Compound  System  Theory  Remark  Polar emission angle of HfO2 on clearing the surface [°]  Surface-parallel component of the HfO2 translational energy at escape [eV]  Rovibrational kinetic energy of HfO2 as it clears the surface [eV]  Slab kinetic energy at the moment of HfO2 escape [eV]  max atomic displacement (slab atoms, at the time of HfO2 escape) [Å]
reconstructed clean m-HfO2(001) surface  recoil ejection of Hf from the surface, kick 50° from the outward normal at a random open azimuth to the Hf atom with 5 Hf-O bonds to the surface, 0.92 Å below the highest atom, 1.06 nm² cell at 0 K, single trajectory after a 41.04 eV recoil  r2SCAN molecular dynamics  may be off, as the trajectory didn't conserve energy well  78  12.77  1.64  6.15  2.50